First-principles data

crystal, space group, case, theory, remark, result, measured
CuNbPd6, P4/mmm, "neutral point defect Va_Pd (next to 4 Nb and 8 Pd), 32-atom supercell, referenced to the pure elements", HSE06, doubtful: it includes the strain energy of another functional's geometry, ΔEf 1.73 eV, -
BCGa2V4, Pm, -, SevenNet-l3i5 (machine-learned potential), -, volume 12.3 Å^3/atom, -
Cu2ZnSiSe4, Pmn21, "Fe substituting for Zn, 1 in 4", DD-RSH-CAM, -, theoretical largest energy gap near the Fermi level 2.210 eV; theoretical highest occupied to lowest unoccupied eigenvalue gap 2.210 eV; total magnetic moment per cell 4 Bohr magnetons; maximum local spin moment 3.739 Bohr magnetons, "undoped Cu2ZnSiSe4 (wurtz-stannite, Pmn21): band gap = 2.2 eV (300 K, indirect)"
Cu2In3Mg3Rh, -, "thin (10-10)-oriented layer, thickness ≈ 13 Å, indices referred to the ordered cell, Cd substituted for the outermost In", AM05, -, E_vac − EF 3.64 eV, -
BaK2MnO8V2, P-3m1, "neutral point defect Va_K, supercell of 28 atoms", PBEsol+DMFT, -, maximum dynamically screened moment of a d shell in the paramagnetic state 4.801 Bohr magnetons; maximum short-time (τ = 0) d-shell moment 4.823 Bohr magnetons, -
Pd13Sn2(010) surface, P-1, film thickness 11.9 Å, HSE06, doubtful: it includes the strain energy of another functional's geometry, surface energy σ 1.53 J m-2, -
Zr4TiNbN6, P3m1, -, mBEEF, -, density of states within about 0.4 eV of the Fermi energy 0.374 states/eV per atom, -
V2CSn MAX phase, P63/mmc, "(11-20) surface, 6.2 Å film", HSE06, -, theoretical E_gap 0.00 eV, -
KPZn, -, "thin (11-20)-oriented layer, thickness ~8 Å, Cs replacing the outermost K atoms", N12-SX, -, theoretical E_gap 1.95 eV, -
Fe2LiN3Sr2, C2/c, "neutral point defect Fe_Sr, supercell of 32 atoms", PBEsol, -, density of states within about 0.4 eV of the Fermi energy 0.403 states/eV per atom; spin polarization near EF -8.79 %; total magnetic moment per cell 2.398 Bohr magnetons; maximum local spin moment 2.186 Bohr magnetons, -
Cd2HgSSe2(11-20) surface, P3m1, film thickness 10.6 Å, r²SCAN, -, valence band maximum below the vacuum level 5.84 eV, -
Ga2Rh2Sr(010) surface, Fddd, film thickness 5.2 Å, r²SCAN, -, E_vac − EF 3.91 eV, -